delta-Al₃Pd₂ (0001) surface, 15.7 Å thick film / DFT-r2SCAN (remark: doubtful: it includes the strain energy of another functional's geometry) / γ_surf: 1.6 J m-2
monoclinic GeSi₂ [C2/m], neutral Ge vacancy (VGe), biaxial ε∥ = -3% in (001) ({311} in cubic indices), 36 atoms/cell, Ge-rich chemical potentials / PET-MAD-S 1.6 (machine-learned potential) / defect formation energy: 3.1 eV